Mo2IrB2 (space group Pnnm), r2SCAN structure, axes c < a < b / LAK / Sharvin conductance per unit area through the (111) plane: 0.480 ×10¹⁵ S/m²
gas-phase dissociative electron attachment e⁻ + InMe(vinyl) → In(vinyl)⁻ + CH3 / B2GP-PLYP-D3(BJ)//ωB97X-D3(BJ) (remark: not checked against measurements) / Eth (thermochemical, 0 K): 0.76 eV
H2 on an initially clean (100) surface of MgO, adsorbed without dissociation, 0.71/nm² / r²SCAN+rVV10 / adsorbate binding energy Eb (more negative = stronger binding): -0.08 eV
the reaction CH3F* → CH3* + F* on Mo(111) / harmonic transition-state theory on r²SCAN+rVV10//rev-vdW-DF2 (remark: the same calculation in rev-vdW-DF2 missed its lab check on barriers) / log10(k1/s⁻¹), forward step, T = 200 °C: 5.2 / log10(k1/s⁻¹), forward step, T = 300 °C: 6.3 / log10(k1/s⁻¹), forward step, T = 400 °C: 7.1 / log10 kb (s⁻¹ per site, unit coverages) at 300 °C: -13.8 / log10 γ at 300 °C, γ = reaction probability per gas-surface collision: -3.9
α-PbO2-type TiO2 with 2 Al for Ti and 2 F for O in 8 formula units, lowest arrangement found, stress-free, space group P1 / HSE06 on r²SCAN+rVV10 geometries (remark: not checked against measurements; the α-PbO2-type cell's phonons weren't tested) / calculated bandgap: 4.3 eV
amorphous phosphosilicate with a 1:8 phosphorus-to-silicon atom ratio (represented by Si32P4O74), one triplet O2 molecule, most favorable site in one cell, center to nearest glass atom 3.27 Å before insertion, shortest contact after insertion 3.20 Å for O–O / rev-vdW-DF2 on r²SCAN+rVV10 geometries (remark: not checked against measurements; the glass is a bond-switching model; the search can miss sites where the gas takes an electron or reacts) / E(host + dissolved gas) − E(host) − E(free gas): -0.27 eV
a-InZnO (In:Zn = 5:1), O atom (bonded to 3 In and 1 Zn; 3.76 Å from the defect) at an O vacancy (charge +2; the missing O was bonded to 2 In and 1 Zn; nearest metals In at 1.9 Å, Zn at 2.0 Å, In at 2.2 Å, In at 3.0 Å and In at 3.2 Å) / r2SCAN meta-GGA (remark: such values missed their lab check; a learned potential made the glass; the structure isn't a minimum in HSE06) / ¹⁷O QCC (C_Q): 1.75 MHz / η (EFG): 0.66
reaction of [VO2(H2O)4]⁺ with H4SiO4 in water to give [VO(H3SiO4)(OH)(H2O)3]⁺ and H2O, ligand, in any protonation state: silicate / PBE0-D3(BJ)/SMD//B3LYP-D4 with 12 explicit outer waters (remark: not checked against measurements, and ωB97M-V/SMD's mean absolute error on binding constants is 1.8 log units) / log_10 K (25 °C): -3.0
Ru(0001)-p(2×2)-O (θ = 1/4, hcp sites), S atom (in OS; bonded to O, and to 2 Ru of the surface) of reacted SOCl2 (split into OS (on Ru) and 2 × Cl (on Ru)), adsorbed at an areal density of 0.99/nm² / r²SCAN ΔSCF on r²SCAN+rVV10 geometries (remark: other products may be lower) / Fermi-referenced S 2p3/2 XPS binding energy calibrated to a single measured peak: 162.86 eV
gas-phase dissociative electron attachment e⁻ + Ti(NMe2) → Ti + NMe2⁻ / ωB97M-V//ωB97X-D3(BJ) (remark: not checked against measurements; a ground state's spin is unsure) / Eth (thermochemical, 0 K): 2.22 eV
elementary step Co(CO)3* → Co(CO)2* + CO* on CoSi2(110) with mixed Co/Si termination / RPBE//rev-vdW-DF2 / forward barrier Ea,fwd, referenced to the adsorbed reactant: 0.30 eV
CF4 adsorbed on fluorinated wurtzite ZnO(10-10), with 11.9 F per nm², coverage 0.75 per nm², intact / RPBE-D3//r²SCAN+rVV10 (remark: not checked against measurements; the surface is metastable, as it has a lower form) / adsorbate binding energy Eb (more negative = stronger binding): -0.13 eV
zinc-blende boron arsenide, Hf_B defect, defect charge +1, Hf relaxes away from the ideal site / r2SCAN meta-GGA / Hf displacement from the ideal lattice site: 1.00 Å
amorphous mixed oxide of indium, gallium and zinc in the atomic proportions 5:1:3, In atom (bonded to 5 O; 2.87 Å from the defect) at interstitial H (charge +1; as a hydroxyl; nearest metals Zn at 2.2 Å, Ga at 2.4 Å, In at 2.5 Å, In at 2.8 Å and In at 2.9 Å) / r2SCAN meta-GGA (remark: not checked against measurements; a learned potential made the glass; without the cell's charged background, about 0.2 eV higher per unit of positive charge; with the core hole its sign may differ) / initial-state In 1s core-level binding energy shift relative to the In average in the defect-free film: 0.02 eV / In 1s binding energy shift in the initial-state approximation, relative to the same atom without the defect: 0.05 eV
one Fe atom on free-standing pristine monolayer 1T-PtSe2 / r²SCAN+rVV10 (remark: this method missed its lab check) / maximum binding energy over all sites, relative to the free atom (positive = bound): 3.12 eV / energy of the Fe atom at its global minimum site, bulk Fe as reference: 1.76 eV
S_Sc in Al3Sc(111) (Al/Sc-terminated, site depth 0.2 Å), sulfur relaxes away from the ideal site / rev-vdW-DF2 (remark: this method missed its lab check on pure metals) / substitution energy of S for Sc (S referenced to gas-phase H2S minus H2, Sc to solid Sc): 0.58 eV / seg. energy (ref. like site at depth 4.9 Å, negative favors this site): -1.68 eV